DFT results

## TaNbMo₂Co₈ (P3m1), chromium at the molybdenum position (Cr_Mo) (next to 12 Co, 3 Mo and 1 Ta), 1/6 substitution
PBEsol results
a-axis length: 4.649 Å
lattice parameter c: 7.597 Å
avg. dopant–NN distance (16 neighbors): 2.728 Å
relative change in volume per atom: -0.407 %

## MgHfTa₂O₈ (C2), neutral magnesium-on-tantalum antisite (Mg_Ta) (site 1 of 2), 24-atom supercell, elemental reference states
PW91 results
remark: doubtful: it includes the strain energy of another functional's geometry
formation enthalpy: 8.1 eV

## Na₂MgSe₂ (Ibam), arsenic at the selenium position (As_Se), 1/12 substitution
LDA results
net magnetic moment of the simulation cell (spin only): 1 Bohr magnetons
maximum local spin moment: 0.599 Bohr magnetons

## ordered In₀.₅Ga₀.₅Se (P6₃mc), sheet, 2L
HSE06@PBE results
remark: doubtful
E_vac − E_VBM: 6.1 eV

## Ru₄IrCu₃Al₆ (Amm2), tin at the aluminum position (Sn_Al) (site 2 of 6), 8.33% Sn doping
optB88-vdW results
electronic DOS in a window of about ±0.4 eV centered on the Fermi energy: 0.492 states/eV per atom

## LiMg₂Pt (Fm3̄m), neutral missing magnesium atom (v_Mg), 32-atom simulation cell
PBEsol results
electronic DOS in a window of about ±0.4 eV centered on the Fermi energy: 0.349 states/eV per atom

## V₂NbN₃ (P6̄m2)
PBE results
a-axis length: 2.826 Å
lattice parameter c: 8.182 Å

## SnGeSSe (P2₁/m), sheet, layer count 1
rev-vdW-DF2 results
E_vac − E_VBM: 5.0 eV

## BiSbTe3, sheet
PBE results
electron affinity χ: 4.4 eV

## RbZrFeAs₂ (I4̄m2), (1 0 0) surface plane, 8.4 Å thick
WC results
electronic DOS in a window of about ±0.2 eV centered on the Fermi energy: 0.547 states/eV per atom
spin polarization near the Fermi level: -74.00 %
maximum local spin moment: 2.640 Bohr magnetons

## ordered AlP₀.₅As₀.₅ (R3m), neutral phosphorus-on-arsenic antisite (P_As), 64-atom supercell, elemental reference states
PBE results
formation enthalpy: -0.3 eV

## HfZrS₂Se₂, sheet
PBEsol results
electron affinity χ: 5.3 eV

## Mg3ZnO4 (Pm-3m), Ag substituting for Zn, 1 in 4
HSE06 results
remark: doubtful
net magnetic moment of the simulation cell (spin only): 0.000 Bohr magnetons
maximum local spin moment: 0.000 Bohr magnetons

## TiPdSi₂ (Pmc2₁), (0 1 0) surface plane, 4.8 Å thick
LDA results
E_vac − E_VBM: 4.8 eV

## BN, (110) film, about 9 Å thick, with Ga for the outermost B
PBE results
electronic DOS in a window of about ±0.2 eV centered on the Fermi energy: 0.198 states/eV per atom

## hexagonal diamond Si, (101̄0) surface plane, 6.6 Å layer with hydrogen surface passivation
HSEsol results
calculated lowest direct band-gap energy E_dir: 1.721 eV
observed: bulk Si (Fd-3m): smallest direct gap 3.4 eV (298 K, at Γ)

## SnO (Pmn21), sheet, 4 layers
rVV10 results
E_vac − E_VBM: 5.1 eV
observed: SnO (P4/nmm): ionisation energy 4.65 eV (film, p-type, measured in air, photoelectron spectroscopy in air)

## AuCuSn₂ (Pnnm), (0 0 1) surface plane, 8.7 Å thick
PBE results
average nearest-neighbor distance: 2.707 Å
extent of the slab's atomic coordinates along the surface normal: 6.662 Å
minimum nearest-neighbour distance: 2.661 Å

## α-GaGeTe, neutral tellurium-on-germanium antisite (Te_Ge), 24-atom supercell, elemental reference states
MACE-MPA-0 (machine-learned potential) results
remark: doubtful: it includes the strain energy of another functional's geometry
formation enthalpy: 0.7 eV

## layered hexagonal AlN, (101̄0) surface plane, 11.5 Å thick
HSE06@PBE results
electron affinity χ: 2.6 eV
observed: AlN (wurtzite, P63mc): electron affinity 1.9 eV (298 K)

## PdNiGeSi (P2₁), copper at the nickel position (Cu_Ni), 1/8 substitution
r2SCAN+rVV10 results
electronic DOS in a window of about ±0.4 eV centered on the Fermi energy: 0.335 states/eV per atom

## Sc₂InAl₂N₅ (Cm)
PBE results
mean atomic volume: 11 Å3/atom

## CaIn (I4/mmm)
PBEsol results
electronic DOS in a window of about ±0.4 eV centered on the Fermi energy: 0.451 states/eV per atom

## Sn₂ZrPtS₄Se₄, sheet
PBE results
hole effective mass (harmonic mean over directions): 0.424 m_0